Computed values

crystal & space group & theory & remark & result \\
\hline
Na3TlI4 & Cmmm, no. 65 & DFT-PBEsol & - & direction-averaged optical dielectric constant 4.102; polarization-averaged long-wavelength refractive index 2.025 \\
Pb2GeO4 & Fddd, no. 70 & DFT-PBEsol & - & direction-averaged optical dielectric constant 5.691; polarization-averaged long-wavelength refractive index 2.385 \\
MgZnGa2Al2O8 & Imm2, no. 44 & DFT-PBEsol & - & direction-averaged optical dielectric constant 3.599; polarization-averaged long-wavelength refractive index 1.897 \\
ZnIn2Se2S2 & Cmm2 & DFT-PBEsol & doubtful & direction-averaged optical dielectric constant 7.348; polarization-averaged long-wavelength refractive index 2.711 \\
MgTiIrGa & F-43m, no. 216 & DFT (LDA) & doubtful & direction-averaged optical dielectric constant 22.15; polarization-averaged long-wavelength refractive index 4.706 \\
CdHgZn2Te4 & P-4m2, no. 115 & SOGGA11 & - & direction-averaged optical dielectric constant 7.789; polarization-averaged long-wavelength refractive index 2.791 \\
NaCaP & F-43m, no. 216 & DFT (LDA) & - & direction-averaged optical dielectric constant 6.155; polarization-averaged long-wavelength refractive index 2.481; ne − no 0.000 \\
Y2VAsO8 & I-4 & DFT-PBEsol & - & direction-averaged optical dielectric constant 4.612; polarization-averaged long-wavelength refractive index 2.147; ne − no -0.088 \\
AlMgZnSbO6 & R3, no. 146 & DFT-PBEsol & - & direction-averaged optical dielectric constant 4.006; polarization-averaged long-wavelength refractive index 2.002; ne − no -0.014 \\
AtBr2Cl & Cmc21 & r²SCAN+D3(BJ) & doubtful: it relaxed to a cell whose proportions differ from the given one's by over 8% & direction-averaged optical dielectric constant 5.414; polarization-averaged long-wavelength refractive index 2.327 \\
Mg6SSe5 & C2/m, no. 12 & DFT-PBEsol & - & direction-averaged optical dielectric constant 6.438; polarization-averaged long-wavelength refractive index 2.537 \\
Lu3Te2SeH3 & R32, no. 155 & DFT-PBEsol & - & direction-averaged optical dielectric constant 11.16; polarization-averaged long-wavelength refractive index 3.341 \\